First-principles data

- an O vacancy near the interface of orthorhombic Hf0.5Zr0.5O2(100) on amorphous SiO2, 0.6 Å into the amorphous SiO2 from interface 1, at a site bonded to 1 Hf + 1 Si, Fermi level at the VBM of orthorhombic Hf0.5Zr0.5O2, against O2 molecules: hybrid DFT (HSE06) (remark: one site in one model; includes a wider rearrangement of the stack; not converged with the cell's size; not checked against measurements) formation energy of the defect with charge q = +2 -3.34 eV
- NH2NH adsorbed on the Ir(211) surface: r2SCAN+rVV10//rev-vdW-DF2 (remark: the same calculation in rev-vdW-DF2 missed its lab check) formation energy relative to NH3(g) and H2(g) -0.01 eV
- oxygen vacancy near the HfO2/Si(001) interface, 5.2 Å into the amorphous HfO2 from interface 2, the lower (001) face of Si against HfO2, at a site bonded to 3 Hf, Fermi level at the VBM of Si, against O2 molecules: hybrid DFT (HSE06) (remark: one site in one model; the defect moves or rebonds away from this site; a nearby site is lower; a lower structure may be missing; not checked against measurements) formation energy of the defect with charge q = +2 3.08 eV
- N_O in amorphous In-Ga oxide (In:Ga = 1:2), mean over sites, Fermi level at the conduction band minimum, against ½N2 and ½O2: DFT (r2SCAN) (remark: a learned potential made the glass; not checked against measurements, and a related check on crystals missed; a single hole may be bound too weakly) formation energy at charge 0 4.64 eV